DFT results

Within r2SCAN+rVV10, monoclinic AgRbHCl3 (C2/m) is found to have an electrons per atom (filled shells, Rb 4p) of 6.0, a band centre from the valence band top (filled shells, Rb 4p) of -9.39 eV, an electrons per atom (filled shells, Ag 4d) of 9.8, a band centre from the valence band top (filled shells, Ag 4d) of -2.40 eV, an electrons per atom (filled shells, H 1s) of 0.4 and a band centre from the valence band top (filled shells, H 1s) of -6.34 eV.